Formula  Symmetry  System  Theory  Remark  Result
BaPtAuGe2  I-4m2  -  HSE  -  electronic density of states near the Fermi level (within about 0.2 eV) 0.472 states/eV per atom
L12 Fe3Ga  Pm-3m  +1% biaxial strain in the (001) plane  GGA-PBEsol  -  magnetization M 1.71 μB/atom
Cu2SiS2Se  Imm2  -  r²SCAN  -  theoretical minimum vertical band gap 0.570 eV
FeLaO6Sr2  Fm-3m  -  PBEsol+U  not the ground state  magnetization M 0.30 μB/atom
Y2Se3  R-3m  -  r²SCAN+rVV10  -  heat of formation -2.13 eV atom⁻¹
NbVN2  Imm2  +1.2% uniaxial strain along [001]  GGA-PBEsol  doubtful  direction-averaged ω_p 1.678 eV
CdTe2Zn  Pmm2  (001) biaxial strain, ε = +2%  r²SCAN  -  theoretical bandgap 1.31 eV
AsMgNa  P4/nmm  -  r²SCAN  -  theoretical bandgap 1.72 eV